Formula, Space group, System, observed, Functional, Remark, Result
ordered Ge₀.₈₇₅Sn₀.₁₂₅, Pmn2₁, "neutral Ge vacancy (site 6 of 7), supercell of 32 atoms", -, DFT-PBEsol, -, computed HOMO-LUMO gap 0.000 eV
ordered Ga₀.₇₅Al₀.₂₅As, Cm, -, -, DFT-PBEsol, doubtful: it includes the strain energy of another functional's geometry, formation energy per atom -0.32 eV atom⁻¹
CdZnO2, P3m1, "(11-20) surface, 10.1 Å film", -, DFT-PBEsol, -, ionization potential (IP) 5.79 eV
InBF4, Pnma, "S substituting for F (site 3 of 3), 1 in 16", -, DFT-PBE, doubtful, total spin magnetic moment of the cell 0.500 μ_B; maximum site-projected spin moment 0.129 μ_B
MgP₂TiS₆, C2, "atomically thin sheet, 1 monolayer", -, DFT-r2SCAN, not the ground state, ionization potential (IP) 4.68 eV
InGaMgO₄, R3m, "(11-20)-oriented surface, 8.5 Å thick layer", -, DFT (LDA), -, ionization potential (IP) 6.20 eV
Fe2Co3, C2/m, -, -, DFT-PBEsol, -, electronic DOS in a window of about ±0.2 eV centered on the Fermi energy 1.022 states/eV per atom; spin polarisation in the vicinity of the Fermi level -42.10 %; maximum site-projected spin moment 2.446 μ_B
corundum-type In₂O₃, R-3c, "(0001)-oriented surface, 9.7 Å thick layer", In2O3 (Ia-3): electron affinity 4.3 eV, PBE+D3(BJ), -, electron affinity χ 4.84 eV
LaAgAl₃, I4mm, "(100)-oriented surface, 10.9 Å thick layer", -, DFT-PBE, -, surface energy σ 1.11 J m-2
ZnGeN₂, P3m1, "Ge-site Sb, 1 of 9 replaced", -, DFT (LDA), doubtful: it includes the strain energy of another functional's geometry, substitution energy E_sub 2.68 eV
ordered NbBr₁.₅Cl₂.₅, P1, -, -, r²SCAN+D3(BJ)-ATM, -, atomic volume 26.6 A^3/atom
TiNiSi₂, Pmn2₁, "(100)-oriented surface, 9.5 Å thick layer", -, DFT (LDA), -, vacuum work function 4.48 eV
PdNi₆AgIn₄, Pmm2, -, -, DFT-PBEsol, doubtful: it includes the strain energy of another functional's geometry, formation energy per atom -0.01 eV atom⁻¹
Ca₃CdO₄, P4/mmm, "(110)-oriented surface, 7.1 Å thick layer", -, DFT-PBEsol, -, ionization potential (IP) 4.21 eV
NaIO₂F₂, Cmcm, "Na-site Cd, 1 of 4 replaced", -, DFT-r2SCAN, -, computed maximum gap around the Fermi energy 2.769 eV; computed HOMO-LUMO gap 0.000 eV
MoSi2-type Ti2Zn, I4/mmm, -, -, DFT-PBEsol, -, formation energy per atom -0.17 eV atom⁻¹